Relaxed structures from a DFT study of Si on C's site near the interface of nitrided SiO2 on the polar faces of 4H-SiC

They can include metastable forms and reference structures, such as a clean host or a free molecule. Learned potentials proposed many of the starting structures, and made any amorphous part.

A periodic cell (C165H6N26O124Si245), relaxed in HSE06:
566
Lattice="10.6704 11.089 0 -11.524 11.089 0 -0.4669 -0.38 26.8402" pbc="T T T"
C -3.535 11.787 0.556
C 7.564 11.788 0.557
C 3.29 7.289 0.699
C 0.205 7.944 0.691
C -9.491 13.148 0.729
C 1.606 13.15 0.726
C 2.863 18.379 0.707
C -0.219 19.032 0.692
C -0.966 2.938 0.817
C -4.76 6.517 0.767
C -1.393 14.027 0.816
C -5.184 17.604 0.761
C 1.216 5.057 0.879
N -2.724 8.785 0.908
N 8.378 8.783 0.905
N -5.69 9.564 0.894
N 5.409 9.564 0.885
N -0.553 10.968 0.914
N 10.547 10.968 0.918
N -6.515 12.462 0.947
N 4.582 12.466 0.941
C 0.79 16.149 0.88
N -1.85 5.823 1.025
N -8.645 10.247 0.964
N 2.452 10.248 0.956
N -4.426 14.694 0.992
N 6.67 14.698 0.989
N -7.326 15.369 0.991
N 3.77 15.374 0.994
N -2.274 16.911 1.029
Si -6.07 7.853 1.306
Si 5.03 7.852 1.297
Si 1.993 8.548 1.34
Si -1.052 9.286 1.31
Si -3.993 10.005 1.275
Si 7.107 10.004 1.269
Si -1.795 12.221 1.321
Si 9.306 12.221 1.324
Si 1.567 19.637 1.348
Si -1.475 20.374 1.312
Si 0.767 3.33 1.44
Si -2.321 4.135 1.449
Si 2.949 5.513 1.436
Si -3.051 7.075 1.421
Si -6.956 10.756 1.385
Si 4.142 10.757 1.376
Si -9.945 11.411 1.377
Si 1.152 11.412 1.37
Si -4.841 12.989 1.368
Si 6.257 12.992 1.363
Si -7.761 13.675 1.381
Si 3.336 13.679 1.378
Si 0.341 14.423 1.437
Si 2.521 16.606 1.443
Si -3.475 18.164 1.419
Si -0.162 6.247 1.479
Si -2.747 15.223 1.45
Si -5.679 15.864 1.452
Si 5.417 15.866 1.455
Si -0.586 17.338 1.483
C -6.103 7.771 3.216
C 4.995 7.77 3.207
C 1.992 8.493 3.233
C -0.973 9.237 3.218
C -3.967 10.028 3.2
C 7.134 10.026 3.191
C -1.844 12.221 3.22
C 9.259 12.221 3.225
C 6.287 12.947 3.249
C 1.567 19.584 3.242
C -1.396 20.325 3.221
C 0.747 3.331 3.304
C -2.265 4.087 3.312
C 2.886 5.559 3.3
C -0.123 6.284 3.325
C -3.118 7.055 3.294
C -6.954 10.731 3.267
C 4.145 10.732 3.257
C -9.944 11.466 3.263
C 1.15 11.469 3.255
C -4.813 12.943 3.256
C -7.809 13.677 3.272
C 3.288 13.681 3.269
C 0.321 14.426 3.3
C -2.692 15.176 3.314
C -5.667 15.916 3.315
C 5.43 15.916 3.318
C 2.457 16.652 3.309
C -0.546 17.377 3.332
C -3.545 18.145 3.291
Si 0.301 1.602 3.893
Si 2.455 3.826 3.92
Si -0.549 4.558 3.93
Si -3.54 5.328 3.934
Si 4.584 6.062 3.913
Si 1.589 6.777 3.902
Si -1.407 7.537 3.915
Si -4.398 8.297 3.873
Si 6.699 8.298 3.868
Si -7.387 9.003 3.877
Si 3.711 9.002 3.862
Si 0.72 9.737 3.871
Si -2.259 10.486 3.855
Si 8.841 10.485 3.852
Si -5.247 11.228 3.891
Si 5.859 11.23 3.874
Si -8.236 11.956 3.903
Si 2.861 11.96 3.89
Si -0.133 12.699 3.879
Si -3.118 13.441 3.899
Si 7.982 13.44 3.897
Si -6.097 14.177 3.908
Si 5.001 14.177 3.908
Si 2.028 14.917 3.923
Si -0.977 15.651 3.931
Si -3.967 16.417 3.932
Si 4.157 17.15 3.919
Si 1.165 17.874 3.92
Si -1.834 18.627 3.915
Si 0.297 20.825 3.882
C 0.302 1.604 5.782
C 2.448 3.828 5.8
C -0.549 4.564 5.806
C -3.539 5.323 5.812
C 4.579 6.063 5.799
C 1.584 6.771 5.779
C -1.408 7.537 5.801
C -4.401 8.281 5.779
C 6.694 8.283 5.776
C -7.385 9 5.781
C 3.712 9.001 5.763
C 0.725 9.734 5.763
C -2.26 10.479 5.762
C 8.841 10.478 5.756
C -5.247 11.225 5.79
C 5.867 11.23 5.763
C -8.232 11.958 5.793
C 2.864 11.963 5.779
C -0.142 12.709 5.759
C -3.116 13.441 5.789
C 7.989 13.439 5.787
C -6.093 14.182 5.794
C 5.006 14.18 5.797
C 2.02 14.921 5.806
C -0.978 15.661 5.808
C -3.969 16.415 5.81
C 4.154 17.15 5.804
C 1.161 17.878 5.807
C -1.837 18.627 5.799
C 0.303 20.822 5.778
Si 0.737 3.331 6.409
Si -2.262 4.081 6.408
Si 2.875 5.556 6.413
Si -0.128 6.298 6.409
Si -3.117 7.049 6.424
Si -6.101 7.781 6.423
Si 4.992 7.785 6.42
Si 2.002 8.488 6.381
Si -0.976 9.258 6.416
Si -3.967 9.997 6.411
Si 7.135 9.999 6.404
Si -6.954 10.725 6.415
Si 4.165 10.734 6.371
Si -9.94 11.455 6.399
Si 1.137 11.476 6.355
Si -1.838 12.201 6.394
Si 9.266 12.196 6.394
Si -4.819 12.948 6.419
Si 6.286 12.947 6.415
Si -7.796 13.685 6.412
Si 3.301 13.685 6.417
Si 0.305 14.427 6.408
Si -2.693 15.174 6.409
Si -5.673 15.912 6.424
Si 5.426 15.91 6.428
Si 2.45 16.649 6.421
Si -0.556 17.394 6.413
Si -3.546 18.14 6.421
Si 1.583 19.599 6.425
Si -1.403 20.346 6.412
C 4.178 10.736 8.246
C 1.127 11.484 8.213
C -1.403 1.102 8.272
C 0.738 3.331 8.289
C -2.268 4.085 8.278
C -5.248 4.818 8.316
C 2.877 5.553 8.291
C -0.133 6.301 8.285
C -3.113 7.044 8.316
C -6.102 7.775 8.312
C 4.99 7.78 8.318
C -9.088 8.509 8.322
C 1.998 8.472 8.256
C -0.972 9.262 8.317
C -3.968 9.994 8.305
C 7.135 9.996 8.298
C -6.955 10.723 8.311
C -9.936 11.449 8.278
C -1.839 12.198 8.274
C -4.821 12.953 8.306
C 6.287 12.95 8.305
C -7.79 13.687 8.288
C 3.305 13.687 8.301
C 0.303 14.431 8.29
C -2.7 15.181 8.28
C -5.678 15.911 8.312
C 2.452 16.649 8.3
C -0.561 17.401 8.288
C -3.544 18.136 8.314
C -1.4 20.349 8.304
Si 2.429 10.238 8.707
Si -1.002 2.834 8.863
Si -3.961 3.591 8.936
Si 1.164 5.089 8.888
Si -1.828 5.799 8.932
Si -4.822 6.544 8.946
Si -2.681 8.773 8.945
Si -5.674 9.492 8.947
Si 5.43 9.5 8.943
Si -11.636 10.982 8.932
Si -0.545 10.995 8.937
Si -3.543 11.721 8.933
Si 7.566 11.718 8.933
Si -6.528 12.451 8.937
Si 4.581 12.452 8.937
Si -9.487 13.162 8.883
Si 1.597 13.17 8.887
Si -1.436 13.931 8.866
Si -4.395 14.683 8.935
Si -7.38 15.407 8.946
Si 0.734 16.189 8.891
Si -2.257 16.896 8.932
Si -5.253 17.636 8.946
Si -0.131 19.112 8.95
Si -3.104 19.862 8.938
Si -7.806 7.277 8.957
Si 3.283 7.269 8.953
Si 0.295 8.011 8.951
Si -8.664 10.232 8.953
Si 3.718 15.412 8.954
C -1.01 2.832 10.711
C -9.477 13.148 10.743
C -1.449 13.935 10.716
C -3.944 3.61 10.831
C 1.164 5.093 10.75
C -1.839 5.783 10.832
C -4.82 6.544 10.84
C -2.683 8.78 10.838
C -5.682 9.478 10.845
C -11.625 10.992 10.836
C -3.566 11.729 10.829
C 7.576 11.724 10.833
C -6.537 12.444 10.83
C 4.622 12.503 10.84
C 1.592 13.221 10.754
C -4.389 14.687 10.828
C 0.732 16.224 10.754
C -2.252 16.894 10.832
C -5.246 17.631 10.841
C -3.077 19.863 10.831
C 3.297 7.191 10.867
C -7.812 7.27 10.862
C 0.231 7.957 10.868
C 5.492 9.47 10.852
C -8.67 10.225 10.862
Si 2.405 10.235 10.896
C -0.604 11.019 10.852
C -7.369 15.384 10.854
C 3.722 15.419 10.862
C -0.137 19.113 10.856
Si 0.733 3.323 11.141
Si 0.286 14.468 11.154
Si -1.377 1.144 11.434
Si -2.229 4.059 11.436
Si -3.106 7.045 11.435
Si -1.866 12.251 11.439
Si -4.841 12.965 11.438
Si 6.31 12.989 11.449
Si -2.666 15.162 11.437
Si -3.53 18.139 11.433
Si -5.229 4.823 11.478
Si 2.854 5.487 11.494
Si -0.149 6.236 11.493
Si -6.108 7.749 11.492
Si 4.989 7.747 11.497
Si -9.105 8.494 11.483
Si -0.979 9.281 11.485
Si -3.981 10.001 11.453
Si 7.172 9.992 11.46
Si -6.955 10.719 11.458
Si -9.929 11.479 11.498
Si -7.819 13.67 11.458
Si 3.279 13.692 11.469
Si -5.66 15.907 11.477
Si 2.418 16.634 11.49
Si -0.551 17.383 11.487
Si -1.388 20.371 11.473
Si 1.927 8.25 11.598
Si 4.374 10.791 11.566
Si 0.98 11.673 11.651
C 0.736 3.321 12.865
C 0.293 14.421 12.883
C -1.363 1.171 13.331
C -3.095 7.057 13.3
C -3.989 10.011 13.339
C -6.959 10.707 13.348
C -1.813 12.273 13.342
C -4.849 12.977 13.306
C 6.27 12.976 13.325
C -3.524 18.153 13.297
C -2.191 4.047 13.353
C -5.19 4.832 13.392
C 2.824 5.483 13.438
C -6.126 7.719 13.412
C 4.97 7.719 13.417
C -9.126 8.484 13.367
C -0.985 9.312 13.398
C 7.128 10.013 13.352
C 4.182 10.719 13.442
C -7.837 13.692 13.366
C 3.258 13.703 13.382
C -2.628 15.148 13.355
C -5.621 15.92 13.391
C 2.396 16.594 13.427
C -0.558 17.354 13.437
C -1.403 20.405 13.381
C -0.132 6.234 13.454
C 1.956 8.427 13.459
C -9.929 11.502 13.485
C 1.123 11.546 13.612
Si 0.362 1.832 13.887
Si -2.677 2.361 13.931
Si 2.211 3.719 13.884
Si -0.374 4.368 13.897
Si -3.43 5.33 13.921
Si -7.411 8.979 13.924
Si -2.3 10.561 13.948
Si 8.82 10.558 13.949
Si -5.272 11.252 13.942
Si -3.133 13.457 13.925
Si 1.775 14.836 13.888
Si -0.811 15.496 13.898
Si -3.864 16.428 13.92
Si -1.418 7.576 13.964
Si -4.396 8.264 13.965
Si 6.704 8.267 13.969
Si 3.688 8.969 13.956
Si 5.865 11.257 14
Si -8.188 11.972 13.999
Si 2.914 11.989 14.044
Si -0.103 12.966 13.961
Si -6.11 14.217 13.987
Si 5.001 14.22 13.995
Si -1.846 18.681 13.954
Si -6.545 5.962 14.053
Si 4.552 5.956 14.055
Si 1.558 6.689 14.136
Si -10.372 9.743 14.063
Si 0.709 9.734 14.106
Si 1.139 17.826 14.08
C 0.735 3.284 15.179
C 0.285 14.446 15.201
H -4.381 8.26 15.445
H 6.712 8.26 15.449
O -3.14 5.45 15.534
O -7.61 8.937 15.546
O -3.566 16.557 15.531
O -2.668 2.207 15.571
O 3.488 8.912 15.58
O -2.555 10.75 15.581
O 8.584 10.755 15.584
O -7.888 12.056 15.622
O -3.15 13.292 15.564
O 4.555 5.678 15.696
N -1.586 7.763 15.677
N -5.23 11.507 15.683
N 5.922 11.527 15.732
O 3.245 12.077 15.662
N -6.16 14.196 15.748
O 4.121 16.766 15.693
N -2.018 18.881 15.666
N 0.738 9.399 15.845
N 4.965 14.207 15.756
N 0.315 20.521 15.808
N 1.625 6.75 15.905
N 1.202 17.889 15.858
Si -3.612 11.854 16.187
Si 7.545 11.867 16.213
H 0.718 3.253 16.267
Si -8.966 8.44 16.283
Si 2.129 8.4 16.306
Si -6.476 12.558 16.286
Si 4.665 12.575 16.313
H 0.273 14.437 16.289
Si -2.11 6.309 16.436
Si -2.538 17.427 16.427
O -0.75 5.424 16.72
Si -0.619 8.753 16.719
Si -6.511 15.586 16.733
Si 4.587 15.593 16.736
O -1.172 16.551 16.701
Si -1.04 19.877 16.692
Si 0.595 6.231 17.212
Si 0.18 17.356 17.174
O -4.98 5.186 17.718
O 0.013 7.659 17.749
O -5.396 16.263 17.708
O -3.308 17.875 17.744
O -0.393 18.784 17.716
O -2.878 6.769 17.75
O -8.509 8.435 17.809
O 2.577 8.398 17.836
O -1.323 9.684 17.837
O -3.62 11.969 17.765
O 7.554 11.975 17.792
O -7.599 15.024 17.84
O 3.497 15.023 17.837
O -1.731 20.796 17.828
O -6.63 12.608 17.901
O 4.519 12.633 17.928
Si -4.22 6.353 18.53
Si -4.647 17.438 18.52
O 1.143 5.636 18.638
O 0.726 16.753 18.602
O -5.133 7.679 18.702
O 5.956 7.669 18.696
O 0.265 0.673 18.85
O -0.133 11.74 18.817
Si -7.533 13.677 18.751
Si 3.582 13.685 18.76
O -9.017 13.081 18.956
O 2.109 13.061 18.953
Si -1.079 10.479 19.217
Si -1.507 21.562 19.227
Si -8.633 8.864 19.344
O -5.06 10.341 19.316
O 6.034 10.338 19.291
Si -3.901 11.478 19.267
Si 7.21 11.461 19.275
Si 2.467 8.842 19.366
O -9.039 10.427 19.361
O 2.07 10.408 19.38
Si -9.808 11.837 19.57
Si 1.305 11.823 19.562
Si -5.564 8.847 19.739
Si 5.538 8.842 19.731
O 8.571 10.8 19.795
O -2.515 10.862 19.773
O -3.656 5.811 19.936
O -4.077 16.897 19.923
Si 0.677 6.371 20.047
O -7.154 8.793 19.975
O 3.951 8.778 19.987
Si 0.256 17.471 20.021
O -0.959 6.214 20.142
O 1.432 7.828 20.107
O -4.118 12.819 20.134
O -1.379 17.298 20.119
O 1.006 18.93 20.077
O 6.995 12.797 20.151
O -6.913 13.873 20.221
O 4.188 13.9 20.233
O -0.379 9.831 20.567
O -0.791 20.912 20.567
Si -2.717 16.602 20.747
Si -2.295 5.507 20.757
O -2.173 3.879 20.851
O -2.604 14.974 20.858
O -4.89 8.466 21.148
O 6.23 8.474 21.135
O -10.093 11.962 21.173
O 0.997 11.966 21.159
Si -3.174 2.697 21.341
Si -3.616 13.796 21.334
O 1.184 5.653 21.411
O 0.765 16.765 21.393
Si -6.405 13.701 21.741
Si 4.704 13.703 21.748
Si -10.879 10.689 21.833
Si 0.21 10.699 21.828
O -4.988 14.473 21.887
O 6.126 14.465 21.896
O -2.535 6.098 22.231
O -3.473 10.41 22.158
O 7.613 10.424 22.176
O -6.089 12.167 22.174
O 5.01 12.164 22.167
O -2.955 17.21 22.215
O -2.443 1.837 22.506
Si -4.479 9.207 22.504
Si 6.616 9.209 22.502
O -2.896 12.924 22.496
O -0.563 0.061 22.774
O -9.831 9.925 22.804
O 1.26 9.936 22.8
O -0.994 11.17 22.77
O -7.544 14.212 22.751
O 3.575 14.211 22.767
Si 1.289 5.776 23.012
Si -2.553 11.423 23
Si 8.553 11.422 23.012
Si 0.867 16.87 22.997
O -5.756 9.822 23.27
O 5.327 9.813 23.255
O -3.752 8.147 23.434
O 7.34 8.151 23.435
Si -3.369 6.595 23.497
O 2.335 6.918 23.459
Si 4.864 11.325 23.543
O 1.416 15.457 23.521
Si -3.789 17.691 23.489
O 1.911 18.008 23.462
O 1.836 4.37 23.554
Si -6.233 11.33 23.551
O -4.703 5.701 23.689
O -5.119 16.79 23.683
O -0.098 6.114 23.756
O -0.518 17.198 23.751
O -7.791 11.301 23.89
O 3.306 11.307 23.885
Si 3.188 3.662 24.04
Si 2.761 14.756 24.038
Si -9.06 10.362 24.167
Si 2.038 10.366 24.161
O -2.906 11.106 24.565
O 8.209 11.106 24.578
O -6.516 7.322 24.689
O 4.583 7.314 24.682
O 4.204 4.679 24.779
Si -5.81 5.869 24.841
Si 5.295 5.864 24.834
O -2.461 6.533 24.812
Si -8.11 7.526 24.801
Si 2.99 7.526 24.794
O 5.727 11.949 24.785
O -5.379 11.963 24.793
O 3.762 15.78 24.786
O -2.878 17.627 24.802
O -8.543 9.055 24.936
O 2.56 9.057 24.924
Si -0.976 6.047 25.111
O -10.011 11.23 25.133
O 1.09 11.233 25.132
O -8.871 13.627 25.074
O 2.218 13.637 25.071
Si -1.396 17.137 25.107
O -0.044 2.171 25.231
O -0.474 13.259 25.229
O -2.818 2.362 25.367
O -3.244 13.451 25.366
O -1.122 4.47 25.487
Si -3.917 11.954 25.521
Si 7.185 11.951 25.523
O -1.547 15.561 25.486
Si 1.432 1.659 25.692
Si 1.003 12.751 25.69
Si -1.359 2.911 25.841
Si -1.786 14.002 25.841
O 2.544 6.717 26.136
O -0.299 7.139 26.14
O 2.117 17.806 26.143
O -0.722 18.227 26.14
O -4.995 5.878 26.227
O -5.415 16.965 26.222
H 0.787 4.681 26.63
H 0.365 15.78 26.632
